First-principles data

(1 1 0)-oriented ZrAgAl surface [Cmcm], slab thickness = 9.1 Å; HSE06; work function 3.23 eV
(1 0 1)-oriented Pt$_{4}$AgCu$_{5}$ surface [P4/mmm], slab thickness = 10.8 Å; HSE06; density of states within about 0.2 eV of the Fermi level 0.362 states/eV per atom
MgY$_{3}$Pd$_{2}$CuAl$_{2}$ [Amm2]; r2SCAN+rVV10; formation energy -0.70 eV/atom
Pb$_{2}$SiGeO$_{6}$ [Fm$\bar{3}$m]; vdW-DF3-opt2; calculated band gap 0.22 eV
LiCoSO4F [P-1], Fe substituting for Co (site 1 of 2), 1 in 4; r2SCAN; substitution energy -0.36 eV
(1 1 0)-oriented WMoPt$_{4}$ surface [P4/mmm], slab thickness = 7.8 Å; rev-vdW-DF2 (remark: doubtful: it includes the strain energy of another functional's geometry); surface energy 2.85 J/m2
Nb$_{3}$S$_{4}$ [P6$_{3}$/m], $\mathrm{Fe_{Nb}}$ defect, dopant: Fe, 8.33%; HSE06; net spin moment of the cell 3.272 μB; largest spin moment on one atom 3.270 μB
(0 1 0)-oriented RuBiSb surface [P2$_{1}$/c], slab thickness = 13.6 Å; SCAN+rVV10; electron affinity 4.63 eV
AgNCO [R$\bar{3}$], $\mathrm{In_{Ag}}$ defect, dopant: In, 16.7%; LDA; calculated widest gap near the Fermi level 2.584 eV; calculated gap between filled and empty levels 2.584 eV
Al$_{5}$As$_{3}$Sb$_{2}$ [R3m], neutral $\mathrm{V_{As}}$ defect (site 2 of 3), supercell size: 40 atoms; PBEsol; calculated gap between filled and empty levels 0.000 eV
(1 1 0)-oriented PtGaGe surface [F$\bar{4}$3m], slab thickness = 10.5 Å; r2SCAN (remark: doubtful); density of states within about 0.2 eV of the Fermi level 0.354 states/eV per atom
AgNi$_{2}$IO$_{6}$ [R3], neutral $\mathrm{Ni_{Ag}}$ defect, supercell size: 40 atoms; HSE06 (remark: doubtful); calculated widest gap near the Fermi level 1.089 eV; calculated gap between filled and empty levels 0.000 eV; net spin moment of the cell 9 μB; largest spin moment on one atom 1.724 μB
Ag$_{5}$Sn [R32], $\mathrm{Cu_{Ag}}$ defect (next to 10 Ag and 2 Sn), on 1 of 20 sublattice sites; N12; density of states within about 0.4 eV of the Fermi level 0.283 states/eV per atom
CrWN$_{2}$ [Cm], $\mathrm{Ti_{W}}$ defect, on 1 of 8 sublattice sites; r2SCAN; density of states within about 0.4 eV of the Fermi level 0.325 states/eV per atom; net spin moment of the cell 0.085 μB; largest spin moment on one atom 2.872 μB
(1 1 0)-oriented IrNi$_{3}$CuAl$_{5}$ surface [P4mm], slab thickness = 4.1 Å; r2SCAN; work function 4.83 eV
CuAgSiSSe$_{2}$ [P2$_{1}$]; HSE06; volume 21.6 Å³/atom
W$_{2}$S$_{3}$Te, $\mathrm{Ta_{W}}$ defect (next to 5 S and 1 Te) in a sheet, on 1 of 12 sublattice sites; PET-OMat-S (machine-learned potential); substitution energy -0.97 eV
KBa$_{3}$Nb$_{4}$O$_{12}$ [P4/mmm], neutral $\mathrm{V_{Ba}}$ defect (site 3 of 3), supercell size: 40 atoms; r2SCAN+SOC; density of states within about 0.4 eV of the Fermi level 0.193 states/eV per atom
ZrNb$_{2}$C$_{3}$ [Immm], neutral $\mathrm{N_{i}}$ defect, supercell size: 30 atoms; HSE06; density of states within about 0.4 eV of the Fermi level 0.248 states/eV per atom
Sc$_{3}$Se, film with its surfaces parallel to the (001) planes, with a thickness of about 8 Å; HSE06; work function 3.18 eV
Ba$_{4}$P$_{2}$S [I4$_{1}$/amd], neutral $\mathrm{V_{Ba}}$ defect, 28-site supercell, all Δμ = 0 relative to the elemental phases; SevenNet-0 (machine-learned potential); formation energy 3.41 eV
ZnCdSn$_{2}$O$_{6}$ [R3]; r2SCAN (remark: doubtful: it includes the strain energy of another functional's geometry); energy of mixing from ZnSnO3 and CdSnO3 in the R3c structure 16.15 meV/atom
(10$\bar{1}$0)-oriented MgScPd$_{4}$Ga$_{2}$ surface [R$\bar{3}$m], slab thickness = 3.8 Å; r2SCAN; work function 3.71 eV
AuCu$_{7}$ [Fm$\bar{3}$m], neutral $\mathrm{Cu_{Au}}$ defect, supercell size: 32 atoms; r2SCAN; density of states within about 0.4 eV of the Fermi level 0.305 states/eV per atom